Computed values

Formula	System	Method	Remark	O 1s core-level shift (CLS) from the mean O binding energy in the pristine film [eV]
non-crystalline InGaZnO<sub>4</sub>	O atom (neighbours Ga at 1.88 Å (which has 4 O), Zn at 2.04 Å (4 O), In at 2.11 Å (5 O), Zn at 2.37 Å (4 O); 2.05 Å from the defect) at an O vacancy (charge +2; the missing O was bonded to 2 In and 2 Zn; nearest metals Zn at 2.1 Å, In at 2.3 Å, In at 2.4 Å, Zn at 2.6 Å and Ga at 3.2 Å)	LAK ΔSCF on r²SCAN geometries	not checked against measurements; a learned potential made the glass; without the cell's charged background, about 0.2 eV higher per unit of positive charge	0.53